crystal & symmetry & system & method & remark & result \\
\hline
the reaction SiH2Cl2* → SiHCl2* + H* on Si-terminated TaSi2(10-12) precovered with 15.7 F per nm² & - & 1.53 nm² cell & harmonic transition-state theory on rev-vdW-DF2 & this method missed its lab check on clean surfaces' barriers; the layer has a lower arrangement that the search missed; the surface itself rearranges; counts from the reactant's rearranged layer; the search may have missed a lower arrangement of the layer; may include a further rebuilding of the surface & log10 of the reactive sticking probability at 300 °C, assuming no blocking by the layer -16.3 \\
Si(100)-(2×1):I with one I on each dimer atom & - & etch step (*Si)2(*SiI)SiI + I(g) → Si-I-Si, with the radical bridging the two atoms whose bond has parted (I• breaking the Si-Si back bond), 1.18 nm² surface cell & rev-vdW-DF2//r²SCAN+rVV10 & r2SCAN+rVV10 missed its lab check on barriers; a higher saddle may lie on the way; a lower path may exist; includes the strain of a crowded layer; its electronic state is in doubt; semilocal DFT tends to lower or remove radicals' barriers; the saddle may be that of another motion & activation energy from the adsorbed state 1.34 eV; reverse activation barrier relative to an intermediate 0.09 eV; overall activation energy, taken as the largest climb from any state to a later one 1.34 eV \\
Si-O bond cleavage of SiF₂-O in ring SiF₂O(SiH₂O)₂ (strained-SiO₂ cluster model) by H2O with H₃PO₄ assistance, in aqueous solution & - & 3 additional explicit H₂O, etchant at 1 mol L⁻¹, associative reaction path & ωB97M-V/SMD//B3LYP-D4 & this method missed its lab check & free energy of intermediate 2 (an adduct) with respect to the isolated reactants at 25 °C 35.4 kJ/mol; relative Gibbs energy of TS3 (Si-O scission and H transfer, 25 °C, separated reactants = 0) 35.9 kJ/mol \\
α-aluminium oxide & R3̄c & iridium in an interstitial position, charge -2, spin 1/2, about C1 symmetry, nucleus: Al with 5 O at 1.80 to 2.20 Å, 2.29 Å from the atom with the most spin & r²SCAN on HSE06 geometries & a lower, rearranged state exists & aluminum-27 nuclear quadrupole coupling eQV_zz/h -15.5 MHz; Voronoi atomic spin population ρ 0.017 electrons \\
cubic In₄AsP₃ & P4̄3m & iodine substitutional on phosphorus, chemically ordered alloy & HSE06 & a further charge may be stable & highest stable charge state 2 e; lowest value of q among the stable charge states 0.00 e \\
indium(III) phosphide (InP) & - & hydrogen in an interstitial position, charge 0, spin 1/2, about C3v symmetry, nucleus: P with 1 H at 1.46 Å and 3 In at 2.57 Å, 3.02 Å from the atom with the most spin & PBEsol on HSE06 geometries & this charge is never the stable one & Voronoi atomic spin population ρ 0.084 electrons \\
short-circuited capacitor of tetragonal P42/nmc Hf₀.₅Zr₀.₅O₂(100) with N-terminated TiN(111) electrodes & - & 8 cation planes thick, ordered alloy, clamped to the polar phase's lattice, pseudocubic indices, fourfold axis in the plane along the polar phase's long axis, rock-salt TiN strained to fit the film, abrupt single-domain model, planes counted from an interface, mean of both sides & r²SCAN+rVV10 & not checked against measurements; the film didn't stay uniform, so its phase and any polarization are only the starting ones; an electrode reconstructed & layer-projected DOS at the Fermi energy, cation layer 1 0.0094 per eV per cation; layer-projected DOS at the Fermi energy, cation layer 2 6.4e-05 per eV per cation; layer-projected DOS at the Fermi energy, cation layer 3 4.4e-06 per eV per cation; layer-projected DOS at the Fermi energy, cation layer 4 4e-07 per eV per cation \\
monoclinic HfO2 & P21/c & S on O's site next to Sr on Hf's site, charge +2, on the O site with 3 Hf at 2.04 to 2.14 Å, atom: Sr with 7 O at 2.22 to 2.82 Å and 1 S at 3.00 Å, part of the defect & r²SCAN & - & Sr Bader charge q (ground state) 1.60 e \\
O vacancy near the SiO₂/Si₀.₇₅Ge₀.₂₅(001) interface, with Si₀.₇₅Ge₀.₂₅ strained to Si & - & 0.9 Å into the Si0.75Ge0.25 from interface 1, total charge 0, reaction: Si-Si + H2O → Si-OH + H-Si & HSE06 & one path at one site in one model; the bonds that change differ from those named; not checked against measurements & transition-state energy relative to the isolated neutral site and gas-phase H₂O 0.44 eV; final-state energy on the reaction path, measured from the unreacted neutral site and isolated H₂O -0.98 eV \\
monoclinic gallia & - & gallium vacancy paired with a hafnium substitutional on gallium, Ga sites: CN = 4 to O, d_avg = 1.84 Å, and CN = 4 to O, d_avg = 1.84 Å, M = 1 μB (q = -1), 0 μB (q = -2), metastable at q = -1 & HISS & it has rearranged away from the named sites; one charge is never the lowest (negative U); this method missed its lab check & (2−/1−) defect level above the top of the valence band 2.12 eV; (2−/1−) defect level below the bottom of the conduction band 3.27 eV \\
4H polytype SiC(112̄0), adsorbed Cl coverage 14.9 nm⁻² on the initially clean surface & - & removal of one surface atom as SiCl4(g), 1.07 nm² surface cell & HSE06//r²SCAN+rVV10 & not checked against measurements; a rebuilt layer, which a real surface needn't reach; an upper bound & lowest removal energy found among the sites, with any ligands supplied by the surface -0.37 eV \\
aluminum nitride (AlN) & - & oxygen substitutional on nitrogen paired with a hafnium substitutional on aluminum, charge +1, spin 1/2, about C1 symmetry, nucleus: N with 4 Al at 1.88 to 1.89 Å, 3.55 Å from the atom with the most spin & r²SCAN on HSE06 geometries & - & ¹⁴N nuclear quadrupole coupling constant 0.22 MHz; Voronoi atomic spin population ρ 0.063 electrons \\